* FeCoGaSi [F-43m], (110) slab, slab thickness = 7.9 Å: r²SCAN (remark: doubtful: the cells may be in different spin or electronic states, so their differences needn't come from the stated change) surface energy 1.61 J/m2